Computed values

Compound & Symmetry & Case & Method & Calculated band gap [eV] \\
\hline
UPAs(100) surface & P4/nmm, no. 129 & 7.6 Å thin film & PBEsol & 0.0 \\
Ti$_3$RhZn$_2$ & P4mm, no. 99 & - & r2SCAN & 0.0 \\